DFT results

Crystal & Symmetry & Method & Remark & Result \\
\hline
orthorhombic MnSn$_{3}$Te$_{4}$ & Cmmm & r2SCAN+rVV10 & - & stiffness matrix element C$_{11}$ 87.4 GPa; stiffness matrix element C$_{12}$ 9.6 GPa; stiffness matrix element C$_{13}$ 49.0 GPa; stiffness matrix element C$_{22}$ 126 GPa; stiffness matrix element C$_{23}$ 12.2 GPa; stiffness matrix element C$_{33}$ 85.7 GPa \\
triclinic K$_{2}$U$_{3}$O$_{8}$(IO$_{3}$)$_{4}$ & P$\bar{1}$ & DFT-r2SCAN & - & stiffness matrix element C$_{24}$ -2.3 GPa; stiffness matrix element C$_{25}$ 6.5 GPa; stiffness matrix element C$_{26}$ -4.5 GPa; stiffness matrix element C$_{34}$ -4.6 GPa; stiffness matrix element C$_{35}$ -1.7 GPa; stiffness matrix element C$_{36}$ 0.4 GPa \\
monoclinic KC$_{6}$HO$_{4}$Cl$_{2}$·2H$_{2}$O & P2$_{1}$/c & r2SCAN+rVV10 & - & stiffness matrix element C$_{44}$ 8.8 GPa; stiffness matrix element C$_{55}$ 8.4 GPa; stiffness matrix element C$_{66}$ 11.1 GPa; stiffness matrix element C$_{15}$ 7.8 GPa; stiffness matrix element C$_{25}$ 1.9 GPa; stiffness matrix element C$_{35}$ 1.5 GPa \\
CaP3 & C2/m & DFT-r2SCAN & elastically unstable & stiffness matrix element C$_{46}$ 14.4 GPa \\
triclinic C$_{14}$H$_{14}$CuN$_{4}$O$_{6}$ & P$\bar{1}$ & r2SCAN+rVV10 & - & stiffness matrix element C$_{44}$ 6.9 GPa; stiffness matrix element C$_{55}$ 11.0 GPa; stiffness matrix element C$_{66}$ 3.9 GPa; stiffness matrix element C$_{14}$ -3.3 GPa; stiffness matrix element C$_{15}$ -3.0 GPa; stiffness matrix element C$_{16}$ 1.8 GPa \\
tetragonal CaRhIrGa$_{2}$ & P4/nmm & DFT-r2SCAN & - & stiffness matrix element C$_{11}$ 166 GPa; stiffness matrix element C$_{12}$ 87.6 GPa; stiffness matrix element C$_{13}$ 114 GPa; stiffness matrix element C$_{33}$ 170 GPa; stiffness matrix element C$_{44}$ 30.2 GPa; stiffness matrix element C$_{66}$ 38.0 GPa \\
monoclinic La$_{3}$SbTe$_{2}$ & C2/c & r2SCAN+rVV10 & - & stiffness matrix element C$_{46}$ 24.7 GPa \\
tetragonal Sr$_{2}$TaO$_{4}$ & I4/mmm & DFT-r2SCAN & - & stiffness matrix element C$_{11}$ 295 GPa; stiffness matrix element C$_{12}$ 57.2 GPa; stiffness matrix element C$_{13}$ 91.9 GPa; stiffness matrix element C$_{33}$ 237 GPa; stiffness matrix element C$_{44}$ 56.4 GPa; stiffness matrix element C$_{66}$ 44.3 GPa \\
tetragonal ordered GeTe$_{0.8}$Se$_{0.2}$ & I4/mmm & r2SCAN+rVV10 & - & stiffness matrix element C$_{11}$ 114 GPa; stiffness matrix element C$_{12}$ 47.0 GPa; stiffness matrix element C$_{13}$ -1.9 GPa; stiffness matrix element C$_{33}$ 170 GPa; stiffness matrix element C$_{44}$ 26.4 GPa; stiffness matrix element C$_{66}$ 86.4 GPa \\
monoclinic NaAl(SeO$_{4}$)$_{2}$ & C2/m & DFT-r2SCAN & - & stiffness matrix element C$_{46}$ -12.4 GPa \\
C10H8Br2Fe & P21 & r2SCAN+rVV10 & - & stiffness matrix element C$_{11}$ 18.3 GPa; stiffness matrix element C$_{12}$ 8.6 GPa; stiffness matrix element C$_{13}$ 5.0 GPa; stiffness matrix element C$_{22}$ 19.6 GPa; stiffness matrix element C$_{23}$ 10.1 GPa; stiffness matrix element C$_{33}$ 21.3 GPa \\
orthorhombic ScMg$_{2}$Pd & Cmcm & DFT-r2SCAN & - & stiffness matrix element C$_{11}$ 81.5 GPa; stiffness matrix element C$_{12}$ 68.0 GPa; stiffness matrix element C$_{13}$ 62.0 GPa; stiffness matrix element C$_{22}$ 99.3 GPa; stiffness matrix element C$_{23}$ 46.3 GPa; stiffness matrix element C$_{33}$ 90.1 GPa \\
orthorhombic Ag$_{3}$Ga & Imm2 & DFT-r2SCAN & - & stiffness matrix element C$_{11}$ 122 GPa; stiffness matrix element C$_{12}$ 81.5 GPa; stiffness matrix element C$_{13}$ 87.4 GPa; stiffness matrix element C$_{22}$ 158 GPa; stiffness matrix element C$_{23}$ 67.0 GPa; stiffness matrix element C$_{33}$ 132 GPa \\
hexagonal LaTa$_{7}$O$_{19}$ & P$\bar{6}$c2 & DFT-r2SCAN & - & stiffness matrix element C$_{11}$ 247 GPa; stiffness matrix element C$_{12}$ 241 GPa; stiffness matrix element C$_{13}$ 103 GPa; stiffness matrix element C$_{33}$ 424 GPa; stiffness matrix element C$_{44}$ 81.0 GPa \\
tetragonal LaAuAl$_{5}$ & P4/mmm & DFT-r2SCAN & - & stiffness matrix element C$_{11}$ 170 GPa; stiffness matrix element C$_{12}$ 22.7 GPa; stiffness matrix element C$_{13}$ 41.4 GPa; stiffness matrix element C$_{33}$ 166 GPa; stiffness matrix element C$_{44}$ 40.9 GPa; stiffness matrix element C$_{66}$ 46.7 GPa \\
monoclinic SrZnAs$_{2}$O$_{7}$ & P2$_{1}$/c & DFT-r2SCAN & - & stiffness matrix element C$_{11}$ 119 GPa; stiffness matrix element C$_{12}$ 50.6 GPa; stiffness matrix element C$_{13}$ 40.2 GPa; stiffness matrix element C$_{22}$ 106 GPa; stiffness matrix element C$_{23}$ 37.3 GPa; stiffness matrix element C$_{33}$ 89.1 GPa \\
hexagonal Mg$_{4}$IrPtAl$_{2}$ & P$\bar{6}$m2 & DFT-r2SCAN & - & stiffness matrix element C$_{11}$ 189 GPa; stiffness matrix element C$_{12}$ 91.4 GPa; stiffness matrix element C$_{13}$ 58.9 GPa; stiffness matrix element C$_{33}$ 127 GPa; stiffness matrix element C$_{44}$ 53.8 GPa \\
orthorhombic V$_{11}$Ga & Immm & DFT-r2SCAN & - & stiffness matrix element C$_{44}$ 39.4 GPa; stiffness matrix element C$_{55}$ 55.3 GPa; stiffness matrix element C$_{66}$ 42.9 GPa \\
triclinic C$_{7}$H$_{14}$N$_{4}$O$_{5}$S & P1 & r2SCAN+rVV10 & - & stiffness matrix element C$_{44}$ 17.1 GPa; stiffness matrix element C$_{55}$ 14.8 GPa; stiffness matrix element C$_{66}$ 18.9 GPa; stiffness matrix element C$_{14}$ 5.6 GPa; stiffness matrix element C$_{15}$ 5.5 GPa; stiffness matrix element C$_{16}$ 10.8 GPa \\
tetragonal Ni$_{5}$GaTe$_{2}$ & I4/mmm & r2SCAN+rVV10 & - & stiffness matrix element C$_{11}$ 129 GPa; stiffness matrix element C$_{12}$ 6.6 GPa; stiffness matrix element C$_{13}$ 33.3 GPa; stiffness matrix element C$_{33}$ 53.4 GPa; stiffness matrix element C$_{44}$ 26.5 GPa; stiffness matrix element C$_{66}$ 57.0 GPa \\
Y2MoCoSi2C & Cm & DFT-r2SCAN & - & stiffness matrix element C$_{11}$ 237 GPa; stiffness matrix element C$_{12}$ 83.5 GPa; stiffness matrix element C$_{13}$ 70.9 GPa; stiffness matrix element C$_{22}$ 170 GPa; stiffness matrix element C$_{23}$ 118 GPa; stiffness matrix element C$_{33}$ 195 GPa \\
orthorhombic ordered TiGa$_{0.5}$Al$_{2.5}$ & Pbam & DFT-r2SCAN & - & stiffness matrix element C$_{11}$ 218 GPa; stiffness matrix element C$_{12}$ 57.3 GPa; stiffness matrix element C$_{13}$ 73.1 GPa; stiffness matrix element C$_{22}$ 213 GPa; stiffness matrix element C$_{23}$ 74.8 GPa; stiffness matrix element C$_{33}$ 201 GPa \\
monoclinic SmCoC$_{2}$ & Cc & DFT-r2SCAN & - & stiffness matrix element C$_{11}$ 293 GPa; stiffness matrix element C$_{12}$ 110 GPa; stiffness matrix element C$_{13}$ 103 GPa; stiffness matrix element C$_{22}$ 287 GPa; stiffness matrix element C$_{23}$ 102 GPa; stiffness matrix element C$_{33}$ 394 GPa \\
monoclinic La$_{3}$Al$_{4}$Ge$_{2}$ & C2/m & DFT-r2SCAN & - & stiffness matrix element C$_{11}$ 138 GPa; stiffness matrix element C$_{12}$ 41.2 GPa; stiffness matrix element C$_{13}$ 26.3 GPa; stiffness matrix element C$_{22}$ 161 GPa; stiffness matrix element C$_{23}$ 41.4 GPa; stiffness matrix element C$_{33}$ 153 GPa \\